Calculated properties

Cs3Sc2Cl9 (R-3c, rhombohedral), temperature: 300 K
functional: r2SCAN+rVV10
lattice thermal conductivity: 0.61 W/(m K)
isotopically pure lattice thermal conductivity: 0.62 W/(m K)
lattice thermal conductivity in 100 nm grains: 0.54 W/(m K)
lattice thermal diffusivity: 0.46 mm²/s
isochoric heat capacity: 1.34 MJ/(m³ K)
heat capacity weighted anharmonic linewidth percent of frequency: 4.8

Sr3Ga2N4 (C2/c, monoclinic), temperature: 300 K
functional: r2SCAN
lattice thermal conductivity: 4.1 W/(m K)
isotopically pure lattice thermal conductivity: 4.1 W/(m K)
lattice thermal conductivity in 100 nm grains: 2.7 W/(m K)
lattice thermal diffusivity: 1.9 mm²/s
isochoric heat capacity: 2.21 MJ/(m³ K)
heat capacity weighted anharmonic linewidth percent of frequency: 2.0

GaAlO2 (R-3m, rhombohedral), temperature: 300 K
functional: r2SCAN
remark: These force constants put the top of the spectrum at 736 cm⁻¹, where frozen waves give 822, so the fit is doubtful
lattice thermal conductivity (a): 46 W/(m K)
lattice thermal conductivity (b): 46 W/(m K)
lattice thermal conductivity (c): 22 W/(m K)

Sr6SeS5 (C2/m), at 300 K
functional: r2SCAN+rVV10
lattice thermal conductivity: 8.3 W/(m K)
isotopically pure lattice thermal conductivity: 8.4 W/(m K)
lattice thermal conductivity in 100 nm grains: 4.5 W/(m K)
lattice thermal diffusivity: 5.9 mm²/s
isochoric heat capacity: 1.42 MJ/(m³ K)
heat capacity weighted anharmonic linewidth percent of frequency: 1.0

YBiO3 (Pnma), at 600 K
functional: r2SCAN
lattice thermal conductivity: 2.5 W/(m K)
isotopically pure lattice thermal conductivity: 2.5 W/(m K)
lattice thermal conductivity in 100 nm grains: 2.0 W/(m K)
lattice thermal diffusivity: 0.95 mm²/s
isochoric heat capacity: 2.63 MJ/(m³ K)
heat capacity weighted anharmonic linewidth percent of frequency: 5.2

PdAuF6 (P-1), at 300 K
functional: r2SCAN+rVV10
lattice thermal conductivity: 3.1 W/(m K)
isotopically pure lattice thermal conductivity: 3.1 W/(m K)
lattice thermal conductivity in 100 nm grains: 2.7 W/(m K)
lattice thermal diffusivity: 1.2 mm²/s
isochoric heat capacity: 2.64 MJ/(m³ K)
heat capacity weighted anharmonic linewidth percent of frequency: 3.7

MgNiW2O8 (P1), at 600 K
functional: r2SCAN+U
lattice thermal conductivity (a): 3.1 W/(m K)
lattice thermal conductivity (b): 2.9 W/(m K)
lattice thermal conductivity (c): 2.2 W/(m K)

NbSe2Br2 (C2/m, monoclinic), temperature: 600 K
functional: r2SCAN+rVV10
lattice thermal conductivity: 1.8 W/(m K)
isotopically pure lattice thermal conductivity: 1.8 W/(m K)
lattice thermal conductivity in 100 nm grains: 1.3 W/(m K)
lattice thermal diffusivity: 1.1 mm²/s
isochoric heat capacity: 1.58 MJ/(m³ K)
heat capacity weighted anharmonic linewidth percent of frequency: 3.4

Sr3RuO6 (R-3), at 300 K
functional: r2SCAN
lattice thermal conductivity: 4.8 W/(m K)
isotopically pure lattice thermal conductivity: 4.8 W/(m K)
lattice thermal conductivity in 100 nm grains: 2.9 W/(m K)
lattice thermal diffusivity: 2.2 mm²/s
isochoric heat capacity: 2.17 MJ/(m³ K)
heat capacity weighted anharmonic linewidth percent of frequency: 2.4

AgFeO2 (C2/c, monoclinic), temperature: 600 K
functional: r2SCAN+U
lattice thermal conductivity (a): 3.4 W/(m K)
lattice thermal conductivity (b): 4.1 W/(m K)
lattice thermal conductivity (c): 4.7 W/(m K)

GaAs (P42/mnm, tetragonal), temperature: 300 K
functional: r2SCAN+rVV10
lattice thermal conductivity: 22 W/(m K)
isotopically pure lattice thermal conductivity: 23 W/(m K)
lattice thermal conductivity in 100 nm grains: 10 W/(m K)
lattice thermal diffusivity: 14 mm²/s
isochoric heat capacity: 1.62 MJ/(m³ K)
heat capacity weighted anharmonic linewidth percent of frequency: 0.65
measured: GaAs (F-43m): thermal conductivity = 0.46 W/(cm K) (300 K)

YF3 (P63/m), at 300 K
functional: r2SCAN
lattice thermal conductivity (a): 5.8 W/(m K)
lattice thermal conductivity (b): 5.8 W/(m K)
lattice thermal conductivity (c): 10 W/(m K)

La3PdO6 (R-3, rhombohedral), temperature: 600 K
functional: r2SCAN
lattice thermal conductivity: 2.7 W/(m K)
isotopically pure lattice thermal conductivity: 2.7 W/(m K)
lattice thermal conductivity in 100 nm grains: 2.0 W/(m K)
lattice thermal diffusivity: 1.0 mm²/s
isochoric heat capacity: 2.56 MJ/(m³ K)
heat capacity weighted anharmonic linewidth percent of frequency: 4.9

GeSiAsP (P3m1), at 300 K
functional: r2SCAN+rVV10
lattice thermal conductivity (a): 62 W/(m K)
lattice thermal conductivity (b): 62 W/(m K)
lattice thermal conductivity (c): 4.2 W/(m K)

Bi2MgZrO6 (R3, rhombohedral), temperature: 300 K
functional: r2SCAN
lattice thermal conductivity (a): 2.5 W/(m K)
lattice thermal conductivity (b): 2.5 W/(m K)
lattice thermal conductivity (c): 2.5 W/(m K)

SrCaZnP2 (Cmc21), at 600 K
functional: r2SCAN
lattice thermal conductivity: 1.3 W/(m K)
isotopically pure lattice thermal conductivity: 1.3 W/(m K)
lattice thermal conductivity in 100 nm grains: 1.1 W/(m K)
lattice thermal diffusivity: 0.75 mm²/s
isochoric heat capacity: 1.66 MJ/(m³ K)
heat capacity weighted anharmonic linewidth percent of frequency: 4.4